Ca₂ZnIrO₆ in P2₁/c | DFT (r2SCAN) | elastic shear modulus 61 GPa | elastic modulus (E) 162 GPa
Bi₆FeNb₃O₁₈ in P1 | DFT (r2SCAN) | elastic shear modulus 48 GPa | elastic modulus (E) 117 GPa
dolomite-type MgSn(BO₃)₂ | r²SCAN+U | elastic shear modulus 91 GPa | elastic modulus (E) 228 GPa
C₄H₄N₂S₂ in P2₁/c | r²SCAN+rVV10 | elastic shear modulus 5 GPa | elastic modulus (E) 14 GPa
ilmenite-type MnSnO3 in R-3 | DFT (r2SCAN) | elastic shear modulus 54 GPa | elastic modulus (E) 145 GPa
ScNiRu in Imma | DFT (r2SCAN) | elastic shear modulus 67 GPa | elastic modulus (E) 178 GPa
MnPd₅ in P6̄2m | DFT (r2SCAN) | elastic shear modulus 52 GPa | elastic modulus (E) 140 GPa
V₃MoO₆ in R3 | DFT (r2SCAN) | elastic shear modulus 88 GPa | elastic modulus (E) 232 GPa